{"compound": "CaLaPTe", "space_group": "R3m", "method": "PET-OMAD-S (machine-learned potential)", "remark": "without LO-TO splitting", "maximum zone-center phonon frequency (no LO-TO splitting) [cm⁻¹]": 231}
{"compound": "Ti4TaAg3Al2", "space_group": "P4mm", "method": "DFT (PBEsol)", "remark": "without LO-TO splitting", "maximum zone-center phonon frequency (no LO-TO splitting) [cm⁻¹]": 335}
{"compound": "Mg4ZnO5", "space_group": "R-3m", "system": "at 3 GPa", "method": "DFT (PBEsol)", "remark": "without LO-TO splitting", "maximum zone-center phonon frequency (no LO-TO splitting) [cm⁻¹]": 679}
{"compound": "GeSi5C6", "space_group": "P-4m2", "method": "r2SCAN meta-GGA", "remark": "without LO-TO splitting", "maximum zone-center phonon frequency (no LO-TO splitting) [cm⁻¹]": 944}
{"compound": "ZnInPS", "space_group": "R3m", "system": "on the lattice of ZnGaPS", "method": "r2SCAN meta-GGA", "remark": "without LO-TO splitting", "maximum zone-center phonon frequency (no LO-TO splitting) [cm⁻¹]": 408}
{"compound": "TaMn4Ru", "space_group": "F-43m", "system": "-1% biaxial strain in the (111) plane", "method": "DFT (PBEsol)", "remark": "without LO-TO splitting", "maximum zone-center phonon frequency (no LO-TO splitting) [cm⁻¹]": 325}
{"compound": "Cs2PdO2", "space_group": "Cmc21", "method": "r2SCAN meta-GGA", "remark": "without LO-TO splitting", "maximum zone-center phonon frequency (no LO-TO splitting) [cm⁻¹]": 498}
{"compound": "Sn2SiGe3", "space_group": "P3m1", "method": "PET-OMat-S (machine-learned potential)", "remark": "without LO-TO splitting", "maximum zone-center phonon frequency (no LO-TO splitting) [cm⁻¹]": 329}